gas-phase reaction B(OtBu)3 → B(OH)(OtBu)2 + Me2C=CH2 / ωB97M-V//PBE0-D3(BJ) (remark: not checked against measurements) / ΔH_298K for the reaction: 60.7 kJ mol⁻¹ / reaction free energy at 298 K and 1 bar: 2 kJ mol⁻¹ / reaction free energy at 500 K and 1 bar: -40 kJ mol⁻¹ / reaction free energy at 700 K and 1 bar: -82 kJ mol⁻¹